{"formula": "additional W atom in organosilicate glass (SiCOH) with a 25% fraction of CH2 bridging groups", "case": "net charge +3, mean of per-cell minimum-energy sites", "xc": "DFT (r2SCAN)", "remark": "the glass is a bond-switching model", "Bader charge of W [e]": 1.94, "net spin moment [μB]": 3}